First-principles data

compound & functional & remark & log10 of the forward rate coefficient in s⁻¹ at 200 °C & log10 of the forward rate coefficient in s⁻¹ at 300 °C & log10 of the forward rate coefficient in s⁻¹ at 400 °C \\
\hline
AlHF2* → AlF2* + H* on Al/Ir-terminated IrAl(110) & harmonic transition-state theory on optB88-vdW//rev-vdW-DF2 & the same calculation in rev-vdW-DF2 missed its lab check on barriers; a bond is so stretched that an adsorbate may be little more than its pieces & 11.4 & 11.7 & 12.0 \\